DFT results

Within WC, Hg4SSeTe2 (C2) (remark: doubtful: it includes the strain energy of another functional's geometry) is found to have an energy relative to the I-42m order of -11.52 meV/atom.
Within SOGGA11, BeHgGe2As4 (Ama2) (remark: doubtful: it includes the strain energy of another functional's geometry) is found to have an energy relative to the I-42m order of -0.129 meV/atom.
Within r2SCAN-L, MgHgZn2Te4 (Aem2) (remark: doubtful: it includes the strain energy of another functional's geometry) is found to have an energy relative to the I-42m order of -3.101 meV/atom.
Sn4SbAs2 (Ama2) was studied in hybrid DFT (HSE06) (remark: doubtful: it includes the strain energy of another functional's geometry), where its energy relative to the I-42m order equals 28.84 meV/atom.